Computed values

We ran DFT-r2SCAN on the (10-10) face of Zn3Ir2Ti3 (P-62m) (6.0 Å slab) and found that its work function is 4.12 eV.

When CdZnSb2Te4Cl2 (C2/m) is calculated with DFT-r2SCAN, the average volume per atom is 30.7 Å^3/atom.

We ran DFT-HSE06 on neutral Al_S in AlZr3S (Cmcm) (30-atom supercell) and found that its density of states within about 0.4 eV of the Fermi energy is 0.505 states/eV per atom.

We ran SOGGA on VNbZrHfN4 (P1) and found that its average volume per atom is 10.6 Å^3/atom.

We ran DFT-HSE06 on Zn_In (site 1 of 6) in AlIn3N4 (P3m1) (1 of 18 replaced) (remark: doubtful: it includes the strain energy of another functional's geometry) and found that its substitutional energy is 1.60 eV.

We ran HSEsol on Nb_Ta in Ga3IrTa2 (P63/mmc) (1 of 12 replaced) and found that its density of states within about 0.4 eV of the Fermi energy is 0.389 states/eV per atom.

When neutral V_Ge (next to 3 Si and 1 Sn) in SnSi2Ge3 (P21) (24 atoms per supercell, pure elements as reference) is calculated with DFT (LDA), the energy of formation is 1.99 eV.

When Zn_Si in thortveitite-type Sc2Si2O7 (1 of 8 replaced) is calculated with DFT-PBEsol, the theoretical width of the largest electronic gap close to E_F is 4.283 eV and the theoretical energy separation between the highest filled and lowest empty states is 0.000 eV.

We ran r2SCAN-L on Al5PdRh4 (P4/mmm) and found that its density of states within about 0.4 eV of the Fermi energy is 0.309 states/eV per atom.

We ran DFT-r2SCAN on Ba2Sr2PbGeS8 (Pm) and found that its theoretical band gap E_g is 1.69 eV.

We ran DFT-HSE06 on neutral Sn_Se in SnK2SeTe (P-1) (30-atom supercell) and found that its theoretical width of the largest electronic gap close to E_F is 0.828 eV and its theoretical energy separation between the highest filled and lowest empty states is 0.828 eV.

We ran rVV10 on Fe_Sn (next to 6 Te) in SnZrS2Te2 (P3m1) (1 of 8 replaced) and found that its substitutional energy is -0.08 eV.

When neutral V_Y in In6Y2La (P6/mmm) (27-atom supercell) is calculated with DFT-HSE06, the density of states within about 0.4 eV of the Fermi energy is 0.447 states/eV per atom.

We ran DFT-PBEsol on Cu5Pt3 (Cmmm) and found that its density of states within about 0.4 eV of the Fermi energy is 0.727 states/eV per atom.

When Cu4NiZr (F-43m) is calculated with v2-sregTM, the density of states within about 0.4 eV of the Fermi energy is 0.486 states/eV per atom.

We ran rVV10 on a neutral Br vacancy (next to 3 Fe) in MnFeBr4 (R-3m) (24-atom cell, from the pure elements) (remark: doubtful: the cell, or its vacuum, may be too small for this result) and found that its energy of formation is 1.90 eV.